{"compound": "otherwise clean mixed-dimer InP(001)-(2×4) surface", "system": "reaction AsH3(g) + Cl* → AsH2* + HCl(g) (exchange with a surface group; the molecule's H atom bonds to the surface group's Cl atom, and the rest of the molecule stays on the surface) at a surface In atom, H on an adjacent P, 2.77 nm² surface cell", "method": "transition-state theory on r2SCAN+rVV10", "remark": "not checked against measurements; the barrier may be largely the molecule's release from another site; the products lie above the transition state", "log10 of the gas-surface reaction rate in s⁻¹ per free site at a reactant gas pressure of 1 Torr and 400 °C": -1.2, "log10 of the gas-surface reaction rate in s⁻¹ per free site at a reactant gas pressure of 1 Torr and 550 °C": -0.6, "log10 of the gas-surface reaction rate in s⁻¹ per free site at a reactant gas pressure of 1 Torr and 700 °C": -0.1, "log₁₀ of the first-order rate constant for reaction from the adsorbed state, in s⁻¹, at 400 °C": 5.0, "log₁₀ of the first-order rate constant for reaction from the adsorbed state, in s⁻¹, at 550 °C": 6.2, "log₁₀ of the first-order rate constant for reaction from the adsorbed state, in s⁻¹, at 700 °C": 7.0}
{"compound": "clean NiAl(110) surface after uptake of 4.3 O atoms/nm²", "system": "cell area 0.92 nm²", "method": "r2SCAN+rVV10", "mean net atomic charge (Bader) before modification, surface Al that gains 2 added O neighbours [e]": 1.51, "mean net atomic charge (Bader) after modification, surface Al with 2 added O neighbours [e]": 2.15, "⟨d(Al–Ni)⟩ of the intact back bonds before modification for surface Al bonded to 2 of the added O atoms [Å]": 2.508, "average length of the unbroken Al–Ni back bonds after surface modification, for surface Al atoms with 2 added O attached [Å]": 2.659}
{"compound": "the gas-phase abstraction InCl3 + SiH3 → InCl2 + SiH3Cl", "method": "transition-state theory with Eckart tunneling on ωB97M-V//ωB97X-D3(BJ)", "remark": "overstated, as the saddle lies below the reactants", "common logarithm of the limiting high-pressure reaction probability per collision at 100 °C": -0.3, "common logarithm of the limiting high-pressure reaction probability per collision at 200 °C": -0.8, "common logarithm of the limiting high-pressure reaction probability per collision at 300 °C": -1.3, "common logarithm of the limiting high-pressure reaction probability per collision at 400 °C": -1.7}
{"compound": "CuAl", "space_group": "C2/m, No. 12", "system": "Ru substitutional on Cu (RuCu), Cu site with multiplicity 2 and Wyckoff letter a, axes chosen so that β = 125°", "method": "LAK + defect scattering theory", "remark": "not checked against measurements", "orientationally averaged specific residual resistivity (dilute limit) [μΩ cm per at.%]": 11.7}
{"compound": "amorphous HfO₂ film on amorphous In₃GaZn₂O₈", "system": "O atom (bonded to 1 H at 0.97 Å and 2 Hf at 2.18 to 2.25 Å; bonded to the added H; 1.2 Å into the amorphous HfO2 from the interface) at an O vacancy with added H (charge +3; 0.3 Å into the amorphous HfO2 from the interface) in a stack", "method": "r2SCAN ΔSCF on HSE06 geometries", "remark": "atoms' shifts narrowly missed their lab check; one small model of the interface; includes a wider rearrangement of the stack; atoms move off their sites; the passivant doesn't stay bonded at the defect", "O 1s chemical shift relative to the same atom in the absence of the defect [eV]": 2.56}
{"compound": "sublimation In(C4H7)3(s) → In(C4H7)3(g) (C4H7 has SMILES C=C([CH2-])C)", "system": "infinite chains, sp. gr. P21/c, primitive cell containing 4 f.u.", "method": "PBE0-D4//rev-vdW-DF2", "remark": "the same calculation in rev-vdW-DF2 missed its lab check on differences between like compounds", "electronic sublimation energy (no vibrational corrections) [kJ mol⁻¹]": 140.4, "enthalpy of sublimation at 298 K, estimated as the static sublimation energy minus 2RT [kJ mol⁻¹]": 135.4, "dispersion component (D4) of the static energy of sublimation [kJ mol⁻¹]": 96.1}
{"compound": "t-zirconium dioxide", "system": "B substitutional on Zr (BZr), using elemental reference phases for the atomic chemical potentials", "method": "rev-vdW-DF2 with HSE06 band edges", "remark": "not checked against measurements", "defect formation energy with EF halfway between the VBM and CBM [eV]": 5.66, "preferred defect charge q with the electron chemical potential at mid-gap [e]": -1}
{"compound": "reaction MoCl* → Mo* + Cl* on Mo/N-terminated β-Mo2N(001)", "method": "RPBE//rev-vdW-DF2", "remark": "this method puts whole depositions too far uphill", "energy change of the surface reaction, each species adsorbed on its own [eV]": 0.76}
{"compound": "B3 aluminium phosphide", "system": "Sb substitutional on Al (SbAl)", "method": "DD-RSH-CAM", "nearest-neighbor Sb-P distance (charge state +2) [Å]": 2.48, "Sb dopant offset from the lattice site at q = +2 [Å]": 0.04, "nearest-neighbor Sb-P distance (charge state +1) [Å]": 2.54, "Sb dopant offset from the lattice site at q = +1 [Å]": 0.09, "nearest-neighbor Sb-P distance (charge state 0) [Å]": 2.56, "Sb dopant offset from the lattice site at q = 0 [Å]": 0.50}
{"compound": "bare (111) facet of bixbyite-structured In₂O₃", "system": "reaction In* + Hdmae(g) → In(dmae)* + H* (on O) (dmae = 2-dimethylaminoethoxide) at a top In atom (originally bonded to 5 O), cell area 1.78 nm²", "method": "rev-vdW-DF2//r2SCAN+rVV10", "remark": "not checked against measurements", "energy of reaction for ligand uptake [eV]": -2.05}
{"compound": "InFBr₂⁺ → F⁺ + InBr₂ in the gas phase", "method": "ωB97M-V//ωB97X-D3(BJ)", "remark": "not checked against measurements", "0 K dissociation energy [eV]": 11.28}
{"compound": "amorphous multicomponent oxide with In, Ga and Zn cations in a mole ratio of 1:1:4", "system": "Zn atom (bonded to 4 O; 2.95 Å from the defect) at an O vacancy holding one H (charge -1; as H on metal; the missing O was bonded to 4 Zn; nearest metals Zn at 1.9 Å, Zn at 2.1 Å, Zn at 2.1 Å, Zn at 2.8 Å and Zn at 3.0 Å)", "method": "HSE06 on r2SCAN geometries", "remark": "such values missed their lab check; a learned potential made the glass; it may ionize in a larger cell; metals trap two of the electrons, and in HSE06 such forms are almost never as stable as charge +1", "C_Q(⁶⁷Zn) [MHz]": -13.7}
{"compound": "aqueous Si–N bond hydrolysis in the silicon nitride model cluster Si(NHSiH₃)₃-NH₂ with assistance from H₂PO₄⁻", "system": "associative pathway, 3 additional explicit waters, etchant concentration 1 mol/L", "method": "ωB97M-V/SMD//B3LYP-D4", "remark": "this method missed its lab check", "G(reactant complex) − G(separated reactants) at 25 °C [kJ mol⁻¹]": 18.3, "Gibbs free energy of the first transition state (Si-O bond formation and H transfer) relative to the separated reactants at 25 °C [kJ mol⁻¹]": 47.0, "ΔG(INT) vs. separated reactants (adduct, 25 °C) [kJ mol⁻¹]": 6.8, "relative Gibbs energy of the post-reaction complex (25 °C, separated reactants as zero) [kJ mol⁻¹]": -48.1}
{"compound": "atomic F adsorbed on Si-terminated C49-TiSi2(021) (axes a < c < b)", "method": "detailed balance with unit sticking on rev-vdW-DF2", "remark": "this method missed its lab check on binding energies", "log10 k_des (s⁻¹) at 200 °C": -40.4, "log10 k_des (s⁻¹) at 300 °C": -30.8, "log10 k_des (s⁻¹) at 400 °C": -24.0}
{"compound": "the transition state of the gas-phase silylation Cu(Me-amd) + SiH4 → Cu(SiH3) + HMe-amd", "system": "singlet path; HMe-amd: N,N'-dimethylacetamidine, Me-amd: N,N'-dimethylacetamidinate", "method": "ωB97X-D3(BJ)", "magnitude of ν_imag [cm^-1]": 1118, "Cu···H separation in the additional bonding contact between the reactants [Å]": 1.64, "Mayer bond order of the extra copper–hydrogen bond connecting the two reactant fragments": 0.38, "Σq_Hirshfeld (atoms of reactant 1) [e]": 0.12}
{"compound": "amorphous multicomponent oxide with In, Ga and Zn cations in a mole ratio of 5:1:3", "system": "metal with a share of the trapped electrons at an O vacancy (charge 0)", "method": "r2SCAN ΔSCF", "remark": "not checked against measurements; a learned potential made the glass; some sites may ionize in a larger cell; some sites aren't minima in HSE06", "mean In 3d core-level binding-energy shift over 16 In sites (relative to the In mean in the defect-free film) [eV]": -0.27, "minimum In 3d core-level shift (CLS) across 16 In sites, referenced to the mean In binding energy in the defect-free film [eV]": -0.69, "maximum ΔEB(In 3d) over 16 In-occupied sites, referenced to the mean for In in the defect-free film [eV]": 0.15, "In 3d binding energy shift scatter (1σ, 16 sites where the selected atom is In) [eV]": 0.26, "In 3d core-level shift (CLS) averaged over the 4 sites with 3 O as bonded neighbours and referenced to the mean In binding energy in the defect-free film [eV]": -0.10, "In 3d core-level shift (CLS) averaged over the 6 sites with 4 O as bonded neighbours and referenced to the mean In binding energy in the defect-free film [eV]": -0.28}
{"compound": "dissociative ionization of gaseous WOCl₄(AsH₃) into WCl₄(AsH₃) + O⁺ + 2 e⁻ by electron impact", "method": "PBE0-D3(BJ)//ωB97X-D3(BJ)", "remark": "not checked against measurements", "thermochemical threshold at 0 K [eV]": 19.46}
{"compound": "wurtzite aluminum nitride", "system": "Cl substitutional on N (ClN), charge q = 0, with off-site relaxation of Cl, n_def = 1×10²⁰ cm⁻³, T = 300 K, relaxation-time approx.", "method": "r2SCAN + T-matrix and Boltzmann transport", "remark": "this method missed its lab check; the change in the bonds probably reaches beyond the atoms calculated", "phonon frequency at 50% cumulative lattice thermal conductivity [THz]": 5.0, "mean free path below which phonons carry 50% of the heat [nm]": 61}
{"compound": "amorphous MoO₃, OH coverage 4.1 nm⁻² (native MoOx model)", "system": "bis(tert-butylimido)bis(dimethylamido)molybdenum adsorbed, supercell area of 1.46 nm²", "method": "transition-state theory on r2SCAN+rVV10", "remark": "not checked against measurements; an electron probably moves on adsorption; one patch of a glass that a learned potential made; the adsorbed molecule is an ion", "molecular desorption activation energy from the local Arrhenius slope at 250 °C [eV]": 1.52, "lg(A/s⁻¹) for desorption of the undissociated molecule, T = 250 °C": 19.8, "log10 of the rate constant for non-dissociative desorption in s⁻¹ at 150 °C": 1.7, "log10 of the rate constant for non-dissociative desorption in s⁻¹ at 250 °C": 5.2, "log10 of the rate constant for non-dissociative desorption in s⁻¹ at 350 °C": 7.5, "log10 of the rate constant for non-dissociative desorption in s⁻¹ at 450 °C": 9.1}
{"compound": "GaF₃(011̄2) surface at a six-coordinate site", "system": "reaction Ga* + F* + Hhfac(g) → Ga(hfac)* + HF(g) at a top Ga atom (originally bonded to 6 F), cell area 2.01 nm²", "method": "rev-vdW-DF2//r2SCAN+rVV10", "remark": "not checked against measurements", "energy of reaction for ligand uptake [eV]": -0.61}
{"compound": "phosphosilicate glass with one P to eight Si (modelled as Si32P4O74)", "system": "reaction P=O + H2O → P(OH)-OH of one molecule with one P=O bond, mean over 3 typical bonds", "method": "r2SCAN+rVV10", "remark": "this method missed its lab check on reaction energies; the glass is a bond-switching model", "energy of reaction from the separated gas molecule and glass, negative when energetically favored [eV]": 0.34}
{"compound": "Cl–Ba pair (neutral atoms, isolated)", "system": "state: lowest found, energy reference: free atoms", "method": "scalar-relativistic PBE0", "remark": "not checked against measurements", "interatomic potential energy U(r) at r = 0.6 Å [eV]": 957.1, "interatomic potential energy U(r) at r = 0.7 Å [eV]": 579.1, "interatomic potential energy U(r) at r = 0.8 Å [eV]": 376.5, "interatomic potential energy U(r) at r = 0.9 Å [eV]": 255.0, "interatomic potential energy U(r) at r = 1 Å [eV]": 175.7, "interatomic potential energy U(r) at r = 1.1 Å [eV]": 121.5}
{"compound": "amorphous Si2N2O with 1.7 NH2, 3.4 OH and 3.4 NH per nm²", "system": "reaction O-H* + MoCl5 → O-MoCl4* + HCl at a full inhibitor layer of (dimethylamino)trimethylsilane (bound by SiMe3(NMe2) + H* → SiC3H9* + C2H7N; 2.5 per nm²), less one molecule per cell,, 1.18 nm² cell, gas at 10 Pa", "method": "transition-state theory on HSE06-D3(BJ)//r2SCAN+rVV10", "remark": "not checked against measurements; an unconfirmed saddle; its edge-sharing tetrahedra may be unusually reactive; its electronic state is in doubt; one patch of a glass that a learned potential made; the slab has a lower form; with estimated vibrations", "lg(r_net / s⁻¹) per site, competing pathways excluded, T = 250 °C": -0.7, "lg(r_net / s⁻¹) per site, competing pathways excluded, T = 400 °C": -1.3, "lg(r_net / s⁻¹) per site, competing pathways excluded, T = 550 °C": -1.6}
{"compound": "gas-phase dissociation SiCl2(NHtBu)⁺ → SiCl(NHtBu) + Cl⁺", "method": "ωB97M-V//ωB97X-D3(BJ)", "remark": "not checked against measurements", "0 K dissociation energy [eV]": 9.03}
{"compound": "pentamagnesium digallide", "space_group": "Ibam, No. 72", "system": "relaxed using the r2SCAN functional, c the shortest axis and b the longest", "method": "GGA-PBEsol", "ρ₀λ product along a (constant mean free path approximation) [×10⁻¹⁶ Ω m²]": 14.9, "product of bulk resistivity and electron mean free path for current along b, with constant mean free path [×10⁻¹⁶ Ω m²]": 13.6, "product of bulk resistivity and electron mean free path for current along c, with constant mean free path [×10⁻¹⁶ Ω m²]": 15.1, "resistivity scaling figure of merit ρλ (constant-λ approximation, from orientation-averaged σ) [×10⁻¹⁶ Ω m²]": 14.5}
{"compound": "InGaZnO₄ (amorphous, low density, 4.75 g/cm³)", "system": "O atom (neighbours In at 2.09 Å (which has 5 O), In at 2.14 Å (5 O), In at 2.22 Å (5 O), In at 2.32 Å (5 O); 2.66 Å from the defect) at an O vacancy (charge +2; the missing O was bonded to 3 In; nearest metals In at 2.3 Å, In at 2.5 Å, In at 2.7 Å, Ga at 3.2 Å and Ga at 3.6 Å)", "method": "HSE06 on r2SCAN geometries", "remark": "such values missed their lab check; a learned potential made the glass", "nuclear quadrupole coupling constant C_Q of ¹⁷O [MHz]": -3.26, "electric field gradient asymmetry parameter": 0.59}
{"compound": "breakdown of CHCCHCHCCHC already adsorbed on ruthenium (101̄1) into CCHCHCCHC* and CH*", "method": "r2SCAN+rVV10//rev-vdW-DF2", "remark": "the same calculation in rev-vdW-DF2 missed its lab check; no saddle, as the path falls straight to the products", "proposed-path barrier height above the adsorbed initial state [eV]": 0.18}
{"compound": "amorphous HfO₂ with 6.7 OH per 100 Å² of surface", "system": "reaction Hf(NMe2)4 → HfC8H24N4(H)* (in which the surface's O-H bond parts, with what it took from the surface in brackets; Hf(NMe2)4 = tetrakis(dimethylamido)hafnium) at a full inhibitor layer of benzenethiol (bound by PhSH + OH* → C6H5S* + H2O; 4.2 per nm²), less one molecule per cell,, supercell area of 1.19 nm²", "method": "r2SCAN+rVV10", "remark": "an unconfirmed saddle; one patch of a glass that a learned potential made", "q_Bader of the reacting O atom at the transition state [e]": -1.35, "q_Bader of the reacting H atom at the transition state [e]": 0.60, "q_Bader of the reacting N atom at the transition state [e]": -1.21}
{"compound": "[Fe(H₂O)₆]^3+ + NO₂^- <=> [Fe(NO₂)(H₂O)₅]^2+ + H₂O (aqueous)", "system": "ligand, in any protonation state: nitrite", "method": "PBE0-D3(BJ)/SMD//B3LYP-D4 with no outer waters", "remark": "the same calculation in ωB97M-V/SMD missed its lab check; the method's mean absolute error on like measurements is 8.8 log units", "log K for binding at 25 °C": 8.1}
{"compound": "chlorine-covered silicon (001)-2×1 surface with its in-plane lattice parameter changed by −1.5%", "system": "reaction SiCl2(g) + Cl* → SiCl3* (insertion in a surface bond) at a surface Si atom, surface supercell of 2.29 nm²", "method": "RPBE//r2SCAN+rVV10", "remark": "not checked against measurements", "adsorption energy prior to reaction, negative for binding [eV]": 0.16, "ΔE_rxn from the separated reactants to the product [eV]": -0.14}
{"compound": "gas-phase dissociative electron attachment e⁻ + Al(nPr)Cl → AlCl + nPr⁻", "method": "CCSD(T)//ωB97X-D3(BJ)", "remark": "not checked against measurements", "thermochemical threshold at 0 K [eV]": 1.27}
{"compound": "Ca₂Pd₂Ge", "space_group": "Fdd2, No. 43", "system": "relaxed using the r2SCAN functional, c the shortest axis and b the longest", "method": "HSE06 + Boltzmann transport with a constant mean free path", "remark": "the same calculation in r2SCAN missed its lab check; the mean Hall coefficient's sign depends on the scattering that is assumed; so anisotropic that a polycrystal's value can lie far from the mean", "ordinary RH (B ∥ a, B → 0, 295 K) [×10⁻¹⁰ m³/C]": -84.1, "ordinary RH at 295 K (H ∥ b, low-field limit, negative if electron-like) [×10⁻¹⁰ m³/C]": -93.2, "ordinary Hall resistivity per unit field ρH/B at 295 K for weak B along c (negative for electron-like conduction) [×10⁻¹⁰ m³/C]": -16.4, "ordinary RH at 295 K (low-field limit, directional average, negative if electron-like) [×10⁻¹⁰ m³/C]": -64.6}